{"compound": "Mn + Rb system (two neutral atoms in free space)", "system": "zero of energy at infinitely separated atoms, lowest electronic state obtained", "method": "scalar-relativistic ωB97M-V", "remark": "not checked against measurements", "pair interaction energy at an interatomic distance of 1.2 Å [eV]": 50.74, "pair interaction energy at an interatomic distance of 1.3 Å [eV]": 33.88, "pair interaction energy at an interatomic distance of 1.4 Å [eV]": 22.95, "pair interaction energy at an interatomic distance of 1.5 Å [eV]": 15.83, "pair interaction energy at an interatomic distance of 1.6 Å [eV]": 11.21, "pair interaction energy at an interatomic distance of 1.8 Å [eV]": 6.023}
{"compound": "gaseous MoCl2(CO)3⁺", "system": "doublet, cation of: tricarbonyldichloromolybdenum", "method": "PBE0-D3(BJ)//ωB97X-D3(BJ)", "relative electronic energy of the quartet state (doublet = 0) [eV]": 0.40}
{"compound": "surface reaction POF3_ads → PF3_ads + O_ads on single-crystal Rh(111)", "method": "RPBE//rev-vdW-DF2", "remark": "not checked against measurements", "surface reaction energy ΔE, each adsorbate in its own cell [eV]": -0.86}
{"compound": "an isolated pair of neutral Fe and Ni atoms", "system": "lowest electronic state found, spin-unrestricted", "method": "scalar-relativistic r2SCAN", "excess of α over β electrons at an interatomic distance of 1.5 Å": 4, "excess of α over β electrons at an interatomic distance of 1.6 Å": 4, "excess of α over β electrons at an interatomic distance of 1.8 Å": 4, "excess of α over β electrons at an interatomic distance of 2 Å": 4}